{"compound": "Ca2P2Se6", "space_group": "#14", "method": "phonons at Γ and the response to a field (r2SCAN+rVV10)", "static relative permittivity supplied to AMSET": 10.9, "effective polar-mode energy Epo [meV]": 24}
{"compound": "Cu2HgSiSeS3", "space_group": "#8", "method": "phonons at Γ and the response to a field (r2SCAN)", "static relative permittivity supplied to AMSET": 13.8, "effective polar-mode energy Epo [meV]": 18}
{"compound": "Li2SnSeS2", "space_group": "#36", "method": "phonons at Γ and the response to a field (r2SCAN+rVV10)", "static relative permittivity supplied to AMSET": 7.5, "effective polar-mode energy Epo [meV]": 39}
{"compound": "Cd4BeS5", "space_group": "I-4", "method": "phonons at Γ and the response to a field (r2SCAN+rVV10)", "static relative permittivity supplied to AMSET": 8.9, "effective polar-mode energy Epo [meV]": 38}